Cu2GaAlO4 in #164, -0.5% uniaxial strain along [11-20] / revTPSS / calculated smallest direct gap 2.193 eV
YSc2InN4 in #25, +2% biaxial strain in the (001) plane, other dimensions held / DFT-PBEsol / calculated smallest direct gap 0.668 eV
LuSc6AlN8 in #25 / DFT-PBE / calculated smallest direct gap 0.161 eV
In2AlAsSb2 in #156, at 2 GPa / DFT-HSE06 / calculated smallest direct gap 0.166 eV